Relaxed structures from a DFT study of interstitial Zn at the P core of the Lomer edge dislocation in GaP (F-43m)

They can include metastable forms and reference structures, such as a clean host or a free molecule. Learned potentials proposed many of the starting structures, and made any amorphous part.

The defect in the dipole's cell (Ga280P280Zn, charge +1, net moment 1 μB), relaxed in r2SCAN:
561
Lattice="19.1433 -19.3605 -1.9294 19.1434 19.3605 1.9258 0 0 15.4207" pbc="T T T"
Ga 1.532 -0.681 -0.059
Ga 35.768 -0.698 -0.067
Ga 19.219 -17.196 -0.001
P 17.361 -15.853 -0.001
P 21.232 -15.879 -0.002
Ga 19.659 -11.759 -0.002
Ga 23.499 -11.789 -0.002
Ga 15.91 -11.664 -0.001
Ga 12.147 -11.505 -0.001
P 25.496 -10.45 -0.003
P 21.595 -10.381 -0.002
P 10.207 -10.254 -0.001
P 14.077 -10.259 -0.001
P 17.82 -10.331 -0.001
Ga 8.293 -6.413 0
Ga 12.117 -6.411 -0.001
Ga 15.869 -6.308 -0.001
Ga 19.589 -6.218 -0.002
Ga 23.444 -6.206 -0.003
Ga 31.291 -6.158 -0.014
Ga 27.367 -6.132 -0.004
P 10.203 -5.158 -0.001
P 6.455 -5.02 -0.001
P 13.953 -5.023 -0.001
P 17.654 -4.838 -0.002
P 21.465 -4.825 -0.002
P 25.349 -4.771 -0.003
P 33.312 -4.815 -0.024
P 29.338 -4.666 -0.005
Ga 9.002 -1.187 -0.003
Ga 11.422 -1.192 -0.001
Ga 5.344 -0.782 -0.01
Ga 15.091 -0.792 -0.002
Ga 18.945 -0.715 -0.002
Ga 22.828 -0.67 -0.002
Ga 26.777 -0.577 -0.003
Ga 31.89 -0.595 -0.001
Ga 17.591 -14.492 1.932
Ga 21.417 -14.515 1.936
P 23.422 -13.184 1.927
P 19.548 -13.128 1.926
P 15.838 -12.99 1.927
Ga 10.206 -8.963 1.927
Ga 14.066 -8.964 1.926
Ga 17.822 -8.991 1.927
Ga 21.596 -8.991 1.926
Ga 25.482 -9.021 1.926
P 8.27 -7.703 1.927
P 12.139 -7.702 1.926
P 15.945 -7.623 1.926
P 19.688 -7.586 1.926
P 23.529 -7.609 1.925
P 27.414 -7.565 1.925
Ga 10.203 -3.879 1.927
Ga 6.578 -3.713 1.927
Ga 13.836 -3.716 1.927
Ga 17.462 -3.482 1.926
Ga 21.28 -3.451 1.925
Ga 33.378 -3.473 1.924
Ga 25.212 -3.374 1.925
Ga 29.322 -3.237 1.925
P 8.448 -2.42 1.927
P 11.961 -2.43 1.927
P 4.92 -2.11 1.927
P 15.493 -2.128 1.927
P 19.281 -2.064 1.926
P 35.494 -2.08 1.924
P 23.139 -2.032 1.925
P 31.521 -1.952 1.925
P 27.14 -1.93 1.925
Zn 37.563 -0.584 1.925
Ga 7.873 1.836 1.927
Ga 12.56 1.828 1.927
Ga 3.914 2.029 1.928
Ga 16.531 2.01 1.926
Ga 20.39 2.057 1.926
Ga 24.176 2.117 1.926
Ga 34.535 2.115 1.924
Ga 27.703 2.575 1.925
Ga 31.005 2.57 1.925
P 10.207 2.984 1.927
P 6.004 3.339 1.927
P 14.426 3.328 1.927
P 18.375 3.438 1.926
P 22.195 3.49 1.926
P 25.76 3.77 1.925
P 32.95 3.768 1.925
P 29.357 4.118 1.925
Ga 8.268 7.416 1.927
Ga 12.142 7.407 1.926
Ga 16.064 7.547 1.926
Ga 19.904 7.582 1.926
Ga 23.652 7.687 1.926
Ga 27.413 7.853 1.926
P 10.205 8.876 1.926
P 14.062 8.894 1.925
P 17.964 8.964 1.925
P 21.738 9.02 1.925
P 25.48 9.099 1.926
Ga 23.686 13.049 1.925
Ga 16.082 13.119 1.917
Ga 19.962 13.121 1.924
P 18.069 14.5 1.902
P 21.889 14.52 1.919
P 18.808 -18.597 1.98
Ga 19.229 -17.224 3.935
P 17.378 -15.857 3.857
P 21.23 -15.876 3.869
Ga 19.658 -11.76 3.857
Ga 23.499 -11.789 3.857
Ga 15.908 -11.663 3.855
Ga 12.146 -11.505 3.854
P 21.595 -10.381 3.854
P 25.496 -10.45 3.854
P 10.207 -10.254 3.854
P 14.076 -10.257 3.854
P 17.82 -10.331 3.854
Ga 8.292 -6.413 3.854
Ga 12.116 -6.411 3.854
Ga 15.869 -6.307 3.854
Ga 19.589 -6.217 3.853
Ga 23.444 -6.206 3.853
Ga 31.292 -6.157 3.863
Ga 27.368 -6.131 3.853
P 10.202 -5.158 3.854
P 6.455 -5.02 3.855
P 13.952 -5.023 3.854
P 17.654 -4.838 3.853
P 21.465 -4.825 3.853
P 25.349 -4.771 3.853
P 33.312 -4.815 3.873
P 29.338 -4.665 3.854
Ga 9.002 -1.186 3.856
Ga 11.422 -1.192 3.854
Ga 5.343 -0.783 3.865
Ga 15.091 -0.791 3.854
Ga 1.533 -0.681 3.915
Ga 18.945 -0.715 3.854
Ga 22.828 -0.67 3.853
Ga 35.77 -0.697 3.916
Ga 26.777 -0.577 3.853
Ga 31.891 -0.595 3.85
P 7.434 0.522 3.857
P 12.989 0.514 3.854
P 3.55 0.693 3.866
P 16.895 0.665 3.853
P 20.77 0.712 3.853
P 24.656 0.784 3.854
P 34.016 0.799 3.854
P 28.229 1.292 3.852
P 30.468 1.29 3.852
Ga 10.208 4.449 3.855
Ga 6.16 4.723 3.857
Ga 14.264 4.709 3.854
Ga 18.163 4.803 3.854
Ga 21.977 4.849 3.854
Ga 25.661 5.091 3.853
Ga 33.046 5.095 3.853
Ga 29.354 5.366 3.853
P 8.251 5.972 3.855
P 12.167 5.964 3.854
P 16.152 6.154 3.854
P 20.017 6.217 3.854
P 23.723 6.363 3.853
P 27.42 6.57 3.853
P 31.286 6.571 3.852
Ga 10.198 10.317 3.854
Ga 14.062 10.32 3.854
Ga 17.955 10.349 3.854
Ga 21.736 10.357 3.853
Ga 25.489 10.392 3.853
P 16.019 11.732 3.854
P 23.607 11.736 3.853
P 12.129 11.783 3.854
P 19.864 11.761 3.854
Ga 18.222 15.803 3.853
Ga 22.145 15.841 3.854
P 20.286 17.294 3.853
P 18.799 -18.643 5.792
Ga 17.59 -14.492 5.786
Ga 21.42 -14.517 5.798
P 23.424 -13.18 5.787
P 19.55 -13.128 5.784
P 15.837 -12.989 5.782
Ga 10.207 -8.963 5.781
Ga 14.066 -8.963 5.781
Ga 17.822 -8.99 5.781
Ga 21.597 -8.99 5.781
Ga 25.483 -9.018 5.781
P 8.271 -7.703 5.782
P 12.139 -7.702 5.781
P 15.945 -7.622 5.781
P 19.688 -7.586 5.781
P 23.529 -7.608 5.78
P 27.416 -7.564 5.781
Ga 10.207 -3.88 5.783
Ga 6.581 -3.714 5.784
Ga 13.838 -3.716 5.782
Ga 17.463 -3.482 5.781
Ga 21.282 -3.451 5.781
Ga 25.217 -3.373 5.78
Ga 33.446 -3.399 5.787
Ga 29.332 -3.233 5.781
P 8.452 -2.424 5.782
P 11.963 -2.43 5.782
P 4.922 -2.123 5.786
P 15.495 -2.128 5.781
P 19.283 -2.064 5.781
P 35.543 -2.063 5.811
P 23.142 -2.032 5.781
P 27.148 -1.929 5.78
P 31.539 -1.936 5.784
Ga 7.873 1.838 5.786
Ga 12.56 1.829 5.782
Ga 3.914 2.035 5.801
Ga 16.531 2.01 5.781
Ga 20.39 2.057 5.781
Ga 24.177 2.117 5.781
Ga 34.54 2.125 5.789
Ga 27.704 2.574 5.781
Ga 31.007 2.571 5.78
P 10.209 2.984 5.783
P 6.006 3.342 5.787
P 14.427 3.328 5.782
P 18.376 3.438 5.782
P 22.195 3.49 5.781
P 25.76 3.769 5.781
P 32.951 3.771 5.78
P 29.357 4.117 5.779
Ga 8.268 7.416 5.783
Ga 12.143 7.407 5.782
Ga 16.064 7.547 5.782
Ga 19.904 7.582 5.781
Ga 23.651 7.687 5.781
Ga 27.413 7.853 5.78
P 10.205 8.876 5.783
P 14.063 8.894 5.783
P 17.964 8.965 5.782
P 21.738 9.02 5.781
P 25.48 9.099 5.78
Ga 23.686 13.049 5.782
Ga 16.082 13.119 5.79
Ga 19.962 13.121 5.783
P 18.069 14.501 5.805
P 21.89 14.52 5.789
Ga 19.181 -17.283 7.709
P 17.371 -15.86 7.709
P 21.197 -15.905 7.709
Ga 19.659 -11.756 7.709
Ga 23.505 -11.782 7.709
Ga 15.908 -11.662 7.709
Ga 12.146 -11.505 7.709
P 21.596 -10.378 7.708
P 25.5 -10.445 7.709
P 10.207 -10.254 7.709
P 14.076 -10.257 7.709
P 17.819 -10.329 7.709
Ga 8.296 -6.415 7.71
Ga 12.119 -6.412 7.709
Ga 15.87 -6.307 7.709
Ga 19.59 -6.217 7.709
Ga 23.447 -6.205 7.708
Ga 27.373 -6.129 7.708
Ga 31.311 -6.14 7.71
P 10.206 -5.159 7.71
P 6.46 -5.023 7.71
P 13.954 -5.023 7.709
P 17.656 -4.838 7.709
P 21.467 -4.825 7.708
P 25.353 -4.77 7.708
P 33.339 -4.786 7.714
P 29.347 -4.661 7.709
Ga 9 -1.187 7.71
Ga 11.421 -1.191 7.709
Ga 5.334 -0.784 7.714
Ga 15.091 -0.792 7.709
Ga 1.483 -0.705 7.72
Ga 18.946 -0.715 7.709
Ga 22.83 -0.67 7.708
Ga 35.872 -0.661 7.719
Ga 26.78 -0.576 7.708
Ga 31.915 -0.578 7.709
P 7.431 0.52 7.71
P 12.99 0.513 7.709
P 3.528 0.674 7.713
P 16.895 0.665 7.709
P 20.771 0.711 7.708
P 24.658 0.784 7.709
P 34.048 0.787 7.708
P 28.233 1.292 7.708
P 30.474 1.294 7.708
Ga 10.209 4.45 7.711
Ga 6.16 4.725 7.715
Ga 14.265 4.709 7.71
Ga 18.164 4.803 7.709
Ga 21.978 4.849 7.709
Ga 25.661 5.091 7.708
Ga 33.045 5.097 7.708
Ga 29.353 5.366 7.707
P 8.252 5.973 7.712
P 12.168 5.964 7.71
P 16.153 6.153 7.71
P 20.017 6.217 7.709
P 23.723 6.363 7.708
P 27.42 6.57 7.707
P 31.285 6.573 7.707
Ga 10.198 10.315 7.714
Ga 14.064 10.318 7.714
Ga 17.959 10.351 7.711
Ga 21.737 10.357 7.709
Ga 25.49 10.392 7.708
P 16.02 11.729 7.718
P 23.609 11.735 7.709
P 12.128 11.777 7.719
P 19.867 11.762 7.712
Ga 18.276 15.899 7.714
Ga 22.101 15.88 7.716
P 20.276 17.297 7.721
P 18.799 -18.643 9.626
Ga 17.589 -14.492 9.631
Ga 21.419 -14.517 9.619
P 23.423 -13.181 9.629
P 19.549 -13.128 9.633
P 15.837 -12.988 9.636
Ga 10.208 -8.963 9.637
Ga 14.067 -8.964 9.637
Ga 17.822 -8.99 9.637
Ga 21.598 -8.99 9.636
Ga 25.485 -9.018 9.636
P 8.272 -7.704 9.638
P 12.14 -7.702 9.637
P 15.945 -7.622 9.637
P 19.689 -7.586 9.636
P 23.531 -7.608 9.636
P 27.418 -7.563 9.636
Ga 10.208 -3.88 9.637
Ga 6.58 -3.714 9.637
Ga 13.838 -3.715 9.637
Ga 17.464 -3.482 9.636
Ga 21.283 -3.451 9.636
Ga 25.219 -3.373 9.635
Ga 33.472 -3.379 9.635
Ga 29.341 -3.228 9.635
P 8.452 -2.425 9.637
P 11.963 -2.429 9.637
P 4.922 -2.125 9.637
P 15.496 -2.128 9.637
P 19.284 -2.064 9.636
P 23.144 -2.032 9.636
P 35.56 -2.037 9.635
P 27.151 -1.929 9.636
P 31.549 -1.932 9.635
Ga 7.867 1.836 9.637
Ga 12.559 1.828 9.637
Ga 3.897 2.025 9.638
Ga 16.531 2.01 9.636
Ga 20.391 2.057 9.636
Ga 24.176 2.117 9.636
Ga 34.533 2.126 9.635
Ga 27.703 2.574 9.635
Ga 31.004 2.575 9.635
P 10.207 2.983 9.637
P 5.997 3.335 9.637
P 14.427 3.327 9.637
P 18.376 3.437 9.636
P 22.195 3.489 9.636
P 25.76 3.769 9.636
P 32.947 3.773 9.635
P 29.354 4.12 9.635
Ga 8.269 7.417 9.639
Ga 12.144 7.407 9.639
Ga 16.066 7.547 9.638
Ga 19.905 7.582 9.637
Ga 23.652 7.687 9.636
Ga 27.414 7.853 9.635
P 10.206 8.875 9.64
P 14.065 8.893 9.64
P 17.966 8.964 9.638
P 21.739 9.02 9.637
P 25.481 9.099 9.636
Ga 23.69 13.049 9.637
Ga 16.105 13.142 9.637
Ga 19.969 13.134 9.638
P 18.09 14.527 9.639
P 21.902 14.519 9.638
Ga 19.227 -17.224 11.483
P 21.23 -15.877 11.548
Ga 35.871 -0.661 11.55
P 17.377 -15.857 11.56
Ga 19.658 -11.76 11.561
Ga 23.499 -11.79 11.56
Ga 15.908 -11.663 11.564
Ga 12.147 -11.505 11.565
P 25.496 -10.45 11.562
P 21.595 -10.381 11.563
P 10.207 -10.254 11.566
P 14.076 -10.257 11.565
P 17.82 -10.331 11.564
Ga 8.295 -6.414 11.565
Ga 12.118 -6.412 11.565
Ga 15.87 -6.307 11.565
Ga 19.59 -6.217 11.564
Ga 23.447 -6.205 11.563
Ga 27.373 -6.129 11.563
Ga 31.311 -6.14 11.56
P 10.205 -5.159 11.565
P 6.459 -5.022 11.565
P 13.953 -5.023 11.565
P 17.656 -4.838 11.564
P 21.467 -4.825 11.564
P 25.353 -4.77 11.563
P 33.339 -4.786 11.556
P 29.346 -4.661 11.562
Ga 9 -1.186 11.563
Ga 11.421 -1.191 11.564
Ga 5.334 -0.785 11.562
Ga 15.091 -0.791 11.564
Ga 1.483 -0.706 11.556
Ga 18.946 -0.715 11.564
Ga 22.83 -0.67 11.563
Ga 26.78 -0.576 11.563
Ga 31.915 -0.578 11.561
P 7.43 0.519 11.564
P 12.989 0.514 11.564
P 3.529 0.674 11.563
P 16.896 0.665 11.564
P 20.771 0.712 11.564
P 24.658 0.784 11.564
P 34.047 0.787 11.561
P 28.233 1.292 11.563
P 30.474 1.294 11.563
Ga 10.208 4.448 11.563
Ga 6.16 4.724 11.56
Ga 14.265 4.708 11.564
Ga 18.164 4.802 11.564
Ga 21.978 4.849 11.564
Ga 25.662 5.091 11.563
Ga 33.045 5.097 11.562
Ga 29.353 5.367 11.564
P 8.251 5.971 11.563
P 12.167 5.962 11.564
P 16.154 6.152 11.564
P 20.018 6.216 11.564
P 23.724 6.363 11.563
P 27.42 6.571 11.564
P 31.285 6.573 11.563
Ga 10.202 10.32 11.565
Ga 14.071 10.326 11.564
Ga 17.961 10.354 11.564
Ga 21.737 10.36 11.563
Ga 25.492 10.391 11.564
P 16.028 11.74 11.564
P 23.611 11.734 11.564
P 12.136 11.786 11.565
P 19.869 11.765 11.564
Ga 18.278 15.907 11.564
Ga 22.099 15.879 11.564
P 20.278 17.296 11.564
P 18.807 -18.597 13.438
Ga 17.591 -14.492 13.486
Ga 21.417 -14.515 13.482
P 23.422 -13.184 13.489
P 19.548 -13.128 13.491
P 15.838 -12.99 13.491
Ga 10.207 -8.963 13.493
Ga 14.067 -8.964 13.493
Ga 17.822 -8.991 13.491
Ga 21.597 -8.991 13.49
Ga 25.482 -9.021 13.49
P 8.271 -7.703 13.493
P 12.139 -7.702 13.493
P 15.945 -7.622 13.492
P 19.688 -7.587 13.491
P 23.529 -7.609 13.49
P 27.414 -7.566 13.489
Ga 10.207 -3.88 13.492
Ga 6.581 -3.714 13.491
Ga 13.838 -3.716 13.492
Ga 17.463 -3.482 13.491
Ga 21.282 -3.451 13.491
Ga 25.217 -3.373 13.491
Ga 33.445 -3.4 13.483
Ga 29.332 -3.233 13.49
P 8.452 -2.424 13.492
P 11.963 -2.429 13.492
P 4.922 -2.123 13.491
P 15.495 -2.128 13.491
P 19.283 -2.064 13.491
P 35.543 -2.064 13.457
P 23.142 -2.032 13.491
P 27.147 -1.929 13.491
P 31.539 -1.936 13.486
Ga 7.873 1.837 13.489
Ga 12.56 1.828 13.492
Ga 3.914 2.034 13.476
Ga 16.531 2.01 13.491
Ga 20.39 2.057 13.491
Ga 24.177 2.117 13.491
Ga 34.54 2.125 13.48
Ga 27.704 2.575 13.49
Ga 31.007 2.571 13.491
P 10.209 2.983 13.492
P 6.006 3.341 13.489
P 14.427 3.327 13.492
P 18.376 3.437 13.492
P 22.195 3.489 13.492
P 25.76 3.77 13.491
P 32.951 3.771 13.49
P 29.357 4.118 13.491
Ga 8.267 7.415 13.49
Ga 12.143 7.406 13.49
Ga 16.066 7.547 13.491
Ga 19.905 7.582 13.491
Ga 23.652 7.687 13.491
Ga 27.413 7.853 13.491
P 10.204 8.873 13.489
P 14.064 8.892 13.489
P 17.966 8.964 13.49
P 21.739 9.02 13.49
P 25.481 9.099 13.492
Ga 23.69 13.049 13.49
Ga 16.105 13.142 13.491
Ga 19.969 13.134 13.49
P 18.09 14.527 13.489
P 21.902 14.519 13.49
P 7.435 0.522 15.419
P 12.989 0.513 15.42
P 3.55 0.693 15.411
P 16.895 0.665 15.419
P 20.77 0.712 15.419
P 24.656 0.784 15.419
P 34.016 0.799 15.415
P 28.228 1.292 15.418
P 30.468 1.29 15.419
Ga 10.208 4.449 15.419
Ga 6.16 4.723 15.418
Ga 14.264 4.709 15.419
Ga 18.164 4.803 15.419
Ga 21.978 4.849 15.419
Ga 25.661 5.091 15.418
Ga 33.046 5.095 15.418
Ga 29.354 5.366 15.418
P 8.251 5.972 15.419
P 12.167 5.964 15.419
P 16.153 6.153 15.419
P 20.017 6.217 15.419
P 23.723 6.363 15.418
P 27.42 6.57 15.419
P 31.286 6.571 15.419
Ga 10.197 10.314 15.415
Ga 14.064 10.318 15.415
Ga 17.959 10.35 15.418
Ga 21.737 10.357 15.418
Ga 25.49 10.392 15.419
P 16.02 11.728 15.411
P 23.609 11.735 15.419
P 12.128 11.776 15.41
P 19.867 11.762 15.415
Ga 18.275 15.899 15.414
Ga 22.101 15.88 15.412
P 20.275 17.297 15.406
